Computed values

Crystal	Symmetry	Case	Functional	Remark	Result
reaction Ti(N(CH3)2)4* → Ti(CH3NCH2)(N(CH3)2)3* + H* on Si-terminated C54-TiSi2(111) precovered with 13.2 H per nm²	-	A = 1.82 nm²	RPBE//rev-vdW-DF2	the surface itself rearranges; the layer rearranges into a lower form than its reference; the layer has a lower arrangement that the search missed; counts from the reactant's rearranged layer; the search may have missed a lower arrangement of the layer; may include a further rebuilding of the surface; the reactant is unbound in this method, so this means little	activation barrier from the adsorbed reactant 2.21 eV
unsupported 6-cation-layer Hf₀.₅Zr₀.₅O₂ (101) slab cleaved from the tetragonal P42/nmc phase	-	hkl w.r.t. the 3.6 × 3.6 × 5.2 Å cell, planes alternately Hf and Zr, clean surfaces, 1 Ca_Hf and 1 V_O in a 45 Å² lateral cell, dopants at the film centre	one-shot HSE06 on r2SCAN+rVV10 orbitals and geometries	not checked against measurements; the doped film is only metastable; the k-mesh can miss a band edge	ionisation energy (face with the higher vacuum level) 7.89 eV; ionisation energy (face with the lower vacuum level) 7.56 eV; electron affinity (face with the higher vacuum level) 2.37 eV; electron affinity (face with the lower vacuum level) 2.04 eV; calculated band gap (counting any surface states) 5.52 eV
cubic AlSb	-	Cuᵢ, N_defect = 1e20 cm^-3, charge state +1, free-carrier scattering omitted	PBEsol (partly with r2SCAN force constants) + T-matrix and Boltzmann transport	the same calculation in r2SCAN missed its lab check on dopants that give free carriers; the defect's scattering is probably a little low; rough, as an atom is too loosely held to be harmonic	mean phonon-defect scattering rate from the force-constant change alone (0.5 THz) 0.014 ns⁻¹; mean phonon-defect scattering rate from the force-constant change alone (1 THz) 0.45 ns⁻¹; mean phonon-defect scattering rate from the force-constant change alone (1.5 THz) 18 ns⁻¹; mean phonon-defect scattering rate from the force-constant change alone (2 THz) 39 ns⁻¹; mean phonon-defect scattering rate from the force-constant change alone (3 THz) 32 ns⁻¹
bilayer of WSiGeN4 (N-Si-N-W-N-Ge-N from the bottom) on MoSi2N4 with its upper layer shifted 1/6 of the cell's long diagonal from AbBcBbA AbBcBbA stacking	-	sites lettered from the bottom, anions in capitals, strained to a common lattice, AbBcBbA BcCaCcB is at 1/3	r2SCAN+rVV10	not checked against measurements	energy relative to AbBcBbA BcCaCcB stacking 40.13 meV per unit cell; interlayer spacing between the facing atomic planes 3.260 Å; electrostatic potential step (vacuum above minus below) -529.0 mV
4H-SiC	No. 186	(Oᵢ + Si_C) complex, 4H polytype, charge +1, spin 1/2, on the quasi-cubic site of C, about C1 symmetry, nucleus: O with 3 Si at 1.63 to 1.96 Å, part of the defect, 1.63 Å from the atom with the most spin	PBEsol on HSE06 geometries	this charge is never the stable one	isotropic ¹⁷O hyperfine coupling a -58.9 MHz; axial ¹⁷O hyperfine coupling b (A∥ = a + 2b) -10.4 MHz; quadrupole coupling eQVzz/h of ¹⁷O 5.12 MHz; net spin on the atom (in its Voronoi cell) 0.072 electrons
α-quartz GeO₂	No. 152	Sc_Ge	DD-RSH-CAM	this method missed its lab check	highest stable charge 3 e; lowest stable charge -1 e
m-ZrO₂	-	Tc_Zr, μ_tot(q = +3) = 0 μB, μ_tot(q = +2) = 1 μB	HSE06	such energies were too low in their lab check	vertical emission energy if radiative (electron capture at charge +3) 3.69 eV
Si₂Cl₆ adsorbed on the silicon-terminated (112) face of tetragonal MoSi₂ already covered with 12.1 fluorine atoms per square nanometer	-	A = 1.24 nm²	r2SCAN+rVV10//rev-vdW-DF2	the same calculation in rev-vdW-DF2 missed its lab check on clean surfaces; the surface itself rearranges; may include a further rebuilding of the surface	adsorption energy (negative if bound) -0.72 eV; change in adsorption energy from the clean surface (positive if weaker) -0.12 eV
gas-phase ion-pair formation e⁻ + RhCp(NCMe) → Rh(NCMe)⁺ (rearranged) + Cp⁻ + e⁻	-	NCMe: acetonitrile	r2SCAN-D4//ωB97X-D3(BJ)	not checked against measurements	thermochemical threshold energy at 0 K 8.40 eV
gas-phase reaction TaCl5(AsH3) → TaCl5 + AsH3	-	-	a collision-limit estimate on r2SCAN-D4//PBE0-D3(BJ)	not checked against measurements	log10 of an upper bound on the high-pressure rate constant in s⁻¹ (200 °C) 13.0
Ge(100)-(2×1) with one OH and one H per dimer, all OH on the same side of the dimer row	-	reaction O-H* + SiH(NMe2)3 → O-SiH(NMe2)2* + HNMe2 (first ligand exchange), surface supercell of 1.28 nm²	r2SCAN+rVV10	this method missed its lab check on barriers	activation barrier (from the adsorbed state) 0.61 eV; transition-state energy (relative to the separated reactants) -0.23 eV; reverse barrier (from the adsorbed products) 0.93 eV; overall barrier (largest rise from any state to a later one, desorption included) 0.61 eV
crystalline CuO	P21/c	etch reaction CuO(s) + 2 H(Me2amd)(g) → Cu(Me2amd)2(g) + H2O(g) (Me2amd = N,N'-dimethylacetamidinate)	rev-vdW-DF2//r2SCAN+rVV10	only r2SCAN+rVV10 has a lab check's verdict; r2SCAN+rVV10 distorts this crystal's cell	overall reaction energy per atom removed 1.07 eV
cleavage of CH₃NH₂* into CH₂NH₂* and H* on Al/Cu-terminated η2-CuAl(001) (setting with b shortest and a longest)	-	-	optB88-vdW//rev-vdW-DF2	the same calculation in rev-vdW-DF2 missed its lab check	activation barrier from the adsorbed reactant 1.53 eV; energy of the transition state relative to the gas-phase reactant 0.15 eV
Si(100)-(2×1), with one NH2 and one H on each dimer, and every NH2 on the same side of the row	-	etch step (*Si)2(*SiH)Si(NH2) + HF(g) + H2O(g) → (*Si)(*SiH)SiF(NH2) + *SiH + H2O(g) (HF breaking the Si-Si back bond, with H2O as the proton's relay), 1.18 nm² cell	RPBE//r2SCAN+rVV10	r2SCAN+rVV10 missed its lab check on barriers	activation barrier (from the adsorbed state) 2.28 eV
Ga₂O₃ (amorphous)	-	Ga atom (neighbours O at 1.83, 1.83, 1.86 and 1.88 Å; nearest metal Ga at 2.82 Å; 4.97 Å from the defect) at an O vacancy holding one H (charge 0; as H on metal; the missing O was bonded to 3 Ga; nearest metals Ga at 1.9 Å, Ga at 2.1 Å, Ga at 2.3 Å, Ga at 3.1 Å and Ga at 3.1 Å)	LAK on r2SCAN geometries	a learned potential made the glass; this form is never the stable one in HSE06	net s spin on the atom (in its PAW sphere) 0.005 electrons; net p spin on the atom (in its PAW sphere) 0.004 electrons; net d spin on the atom (in its PAW sphere) 0.001 electrons
first intermediate (IM1) of the aqueous Si(OH)₂F-OSiH₃ + H₃PO₄ reaction (Si–O cleavage, SiO₂ cluster model)	-	2 further explicit waters, etchant at 1 mol/L, associative path; at this point: adduct	ωB97M-V/SMD//B3LYP-D4	-	Si-O Wiberg bond order (bond to the leaving group) 0.69; intrinsic atomic orbital charge on the central Si 1.93 e; intrinsic atomic orbital charge on the leaving O -1.02 e
HfZrO4	Pc	La on Zr's site next to La on Zr's site, polar orthorhombic phase, Hf and Zr in alternate (001) planes, charge -1, spin 1/2, about C1 symmetry, nucleus: O with 1 O at 2.06 Å, 1 Hf at 2.08 Å, 1 Zr at 2.12 Å and 1 La at 2.30 Å, with the most spin	DD-PBE0 on HSE06 geometries	this charge is never the stable one	isotropic ¹⁷O hyperfine coupling a -56.8 MHz; axial ¹⁷O hyperfine coupling b (A∥ = a + 2b) -84.6 MHz; quadrupole coupling eQVzz/h of ¹⁷O -8.55 MHz; net spin on the atom (in its Voronoi cell) 0.511 electrons
OH-terminated m-HfO₂(-111) (terminal OH: 2.3 nm⁻², bridging OH: 2.3 nm⁻²)	-	Ga atom (bonded to 3 Cl, and to O of the surface) of intact adsorbed GaCl3, θ = 0.76 nm⁻²	HSE06 ΔSCF on r2SCAN+rVV10 geometries	its lab check passed, but had no case like this; its calibration, in a metal, may not carry over	core-level Ga 2p3/2 binding energy (from the vacuum level of the adsorbate-free surface, calibrated to one measured line) 1123.70 eV
CH₃C(CH₂)CH₃(ads) → CH₃C(CH)CH₃(ads) + H(ads) on Si-terminated Mo₅Si₃(110)	-	-	rev-vdW-DF2	-	C-H distance in the transition state (breaking bond) 1.67 Å; magnitude of the transition state's imaginary frequency (rigid slab) 999 cm-1; net Bader charge on the adsorbate in the transition state -1.50 e; zero-point correction to the forward barrier -0.16 eV
hydrogen-free a-SiOC containing 9 at.% carbon (Si₄₂C₁₀O₆₄ cell)	-	reaction Si-C + HBr → Si-Br + H-C of one molecule with one Si-C bond, for a representative 1.89 Å bond between the Si under attack (bound to 3 O, 1 C) and the leaving-group C (bound to 4 Si, at 107°, 114° and 117° to the bond)	r2SCAN+rVV10	this method missed its lab check on reaction energies; the glass is a bond-switching model; the molecule splits at another bond first	reaction energy (from the free gas and the empty glass, negative if favourable) 2.31 eV
hydroxylated α-Al2O3(0001), with 15.3 bridging OH per nm²	-	band of the bend of OH bonded to two Al (the 3rd highest in wavenumber of 3 such; one mode per cell) at the reacting site before the step O-H* + SiPh(OMe)3 → O-SiPh(OMe)2* + MeOH, 1.4 nm² cell	PBEsol	such values missed their lab check in r2SCAN+rVV10; less sure, as it couples to atoms that were held	harmonic wavenumber 738 cm-1
α-cristobalite SiO2(101) with 4.9 single silanols per nm²	-	reaction O-Ga(NMe2)2* + NH3 → O-Ga(NH2)(NMe2)* + HNMe2 (co-reactant's ligand exchange; following O-H* + Ga(NMe2)3 → O-Ga(NMe2)2* + HNMe2; the grafted Ga is bonded to one O and one OH of the surface), 1.63 nm² cell	HSE06-D3(BJ)//r2SCAN+rVV10 with a CCSD(T) cluster correction	not checked against measurements	reaction energy (from the separated reactants to the separated products) 0.58 eV; reaction energy (from the separated reactants to the adsorbed products, before desorption) -0.88 eV; desorption energy of the gaseous product 1.46 eV
O diffusion into the Si/Ti-terminated TiSi(210) surface	-	axes b < c < a, 1.0 O atoms/nm², from its most stable site up to 2.15 Å deep to that 2.15 to 4.3 Å deep	BEEF-vdW on rescaled rev-vdW-DF2 geometries	not checked against measurements; a host atom moved far off its site	overall barrier (without zero-point energy) 1.18 eV
second transition state of Ge-Si bond rupture in the wet etching of SiGe by aqueous OH⁻ (cluster model GeH₂(SiH₃)-SiH₃)	-	6 further explicit waters, etchant at 1 mol/L, direct path with no adduct; at this point: H transfer	B3LYP-D4/C-PCM	-	Ge-Si distance (bond to the leaving group) 4.191 Å; magnitude of the imaginary frequency 1300 cm-1